First-principles data

Q: What does SevenNet-l3i5 (machine-learned potential) give for HfTi₂Mo₂N₅ (R3m)?
A: The min. optical phonon freq. at Γ (imag. as negative) is 43.21 cm^-1.

Task: estimate the GLLB-SC result for HfGeSi4N8 (Pm).
Answer: average electron effective mass 0.58 m0

Task: estimate the r²SCAN result for PdNiCu₃ (C2/c).
Answer: E_f -0.01 eV/atom

Q: What does PET-MAD-S 1.6 (machine-learned potential) give for Mg₂SnCdSe₄ (C2/m)?
A: The E_f is -0.96 eV/atom.

Task: estimate the PET-OMAD-S (machine-learned potential) result for In4AlPSb4 (R3m).
Answer: elastic stiffness coefficient c44 19.33 GPa, Poisson's ratio (Voigt–Reuss–Hill average) 0.301, Vickers hardness (empirical model) 3.246 GPa, aggregate compressional wave velocity V_P 3.773 km/s, polycrystalline transverse sound velocity 2.015 km/s and Debye temperature derived from elastic moduli 212.2 K

Q: What does CHGNet 0.3.0 (machine-learned potential) give for NpAsTe (P4/nmm) (+1% uniaxial strain along [001])?
A: The atomic volume is 24.8 A^3/atom.

Task: estimate the r2SCAN+D3(BJ) result for VWS₃Se (P3m1).
Answer: volumetric mass density 6.199 g/cc, ⟨d_NN⟩ 2.402 Å, lattice parameter a 3.204 Å, c-axis lattice parameter 24.70 Å and mean V-site bond distance (CN = 6) 2.362 Å

Task: estimate the rMS-RPBEl result for Ru4Ir3RhCo2 (C2).
Answer: average DOS within approximately ±0.2 eV of the Fermi level 0.897 states/eV per atom, spin polarization near the Fermi level -1.82 % and largest on-site spin moment 1.226 μB

Task: estimate the rVV10 result for W2VSe4Te2 (P3m1) (-3% biaxial strain in the (0001) plane, other dimensions held).
Answer: average DOS within approximately ±0.2 eV of the Fermi level 0.300 states/eV per atom, spin polarization near the Fermi level -25.15 %, largest on-site spin moment 0.706 μB and average in-plane normal stress (+ tensile, − compressive) -4.969 GPa

Task: estimate the GGA-PBEsol result for SrPdH₆ (R3̄m).
Answer: hole effective mass (harmonic mean over directions) 0.376 m0, isotropic shear modulus μ (Hill approximation) 25.39 GPa, Young's modulus (Voigt–Reuss–Hill average) 62.32 GPa, elastic stiffness coefficient c11 76.67 GPa and elastic stiffness coefficient c12 18.64 GPa

Q: What does r²SCAN give for MnCoPd₂Ni₈ (P1̄) (+2.4% biaxial strain in the (001) plane)?
A: The distance from Pd to its farthest first-shell neighbor is 2.646 Å and the strain perpendicular to the (001) plane is -1.539 %.

Q: What does MS1 give for Ba₂SrIn₃Ge₃H₃ (R3) (on the lattice of Ba2SrIn3Sn3H3) (remark: doubtful: the gap is so narrow that the bands may be crossed or inverted)?
A: The calculated lowest direct band-gap energy E_dir is 0.066 eV.